Computed values

| Crystal | Symmetry | System | Theory | Remark | Work function [eV] |
|---|---|---|---|---|---|
| TiTaWAl | #216 | (110) face, thickness t = 4.5 Å | r2SCAN+SOC | - | 4.3 |
| PtTa2S4Se2 | - | Cl_{Se} defect in a sheet, substituted fraction x = 1/10 | GAM | - | 5.0 |
| Zr2Sn | #194 | (11-20) face, thickness t = 10.0 Å | MS-B86bl | - | 3.9 |
| Ta3W4Cr | #123 | (110) face, thickness t = 11.1 Å | SOGGA | - | 4.8 |
| TaAgS2 | P63/mmc | (10-10) surface, 5.7 Å film | DFT-PBEsol | - | 4.4 |
| HfZrTaS6 | Cm | sheet, 1 layer | rev-vdW-DF2 | doubtful | 5.5 |
| Ti2Ga5 | #127 | (100) face, thickness t = 4.5 Å | DFT-PBEsol | - | 3.9 |
| YZn4Ga2 | #65 | (110) face, thickness t = 11.6 Å | DFT (LDA) | - | 4.4 |
| YNiGe3 | #65 | (100) face, thickness t = 4.0 Å | DFT-PBEsol | - | 4.4 |
| MnFe2F8 | #121 | (101) face, thickness t = 13.0 Å | DFT-PBEsol | not the ground state | 6.9 |
| Sr2Ni2As2N | #12 | (010) face, thickness t = 4.0 Å | DFT (r2SCAN) | - | 2.6 |
| NbWMo | - | (110)-oriented slab, thickness ≈ 8 Å, indexed as {10-10} in the underlying hexagonal cell | optB88-vdW | - | 4.2 |
| GdHg | - | (110) film, about 13 Å thick, with Mn for the outermost Gd | DFT-PBEsol | - | 3.9 |
| La4AgAl | #123 | (101) face, thickness t = 10.9 Å | DFT (r2SCAN) | - | 2.5 |
| SrAuSn2 | Cmcm | (001) surface, 7.0 Å film | DFT (r2SCAN) | - | 3.9 |
| Au3Cu2 | - | (001) film, about 13 Å thick ({111} on the underlying tetragonal axes), with Zn for the outermost Au | hybrid DFT (HSE06) | - | 4.5 |
| V2W7 | P-3m1 | (10-10) surface, 15.2 Å film | optB88-vdW | - | 3.9 |
| CaNbRh2 | P4/mmm | (110) surface, 11.1 Å film | DFT-PBEsol | - | 3.6 |
| MoIr3Al2 | #123 | (110) face, thickness t = 6.1 Å | r2SCAN+SOC | - | 4.9 |
| Pd3Se | #63 | (100) face, thickness t = 11.5 Å | r2SCAN+SOC | - | 4.2 |
| Nb2WMo8 | #12 | (110) face, thickness t = 9.3 Å | DFT (r2SCAN) | - | 3.7 |
| Fe3Co3Ni | #160 | (11-20) face, thickness t = 3.7 Å | DFT (r2SCAN) | - | 4.0 |
| titanium monotelluride (TiTe) | #129 | ultrathin sheet, 4-layer-thick film | DFT (LDA) | - | 4.0 |
| NbRu3Ni2Al4 | Amm2 | (010) surface, 4.2 Å film | DFT-PBEsol | - | 4.8 |